DFT results

[r2SCAN+rVV10] one palladium atom on an unsupported, defect-free hexagonal bilayer of SiO2 (remark: this method missed its lab check): binding energy at the most stable site, relative to the free atom (positive = bound) = 1.34 eV, energy change on moving one Pd atom from the bulk to its most stable site = 3.10 eV
[RPBE on r2SCAN+rVV10 geometries] single Cu atom on free-standing ML 1H-WSe2 with a pair of nearest-neighbour vacant Se columns (remark: the same calculation in r2SCAN+rVV10 missed its lab check): binding energy at the most stable site, relative to the free atom (positive = bound) = 2.32 eV, energy at the top of the pass-through barrier, relative to the atom far from the sheet = -0.77 eV, energy of the lowest-energy site referenced to the adatom on the pristine sheet = -1.88 eV, energy of the penetration transition state referenced to the adatom on the pristine sheet = -0.32 eV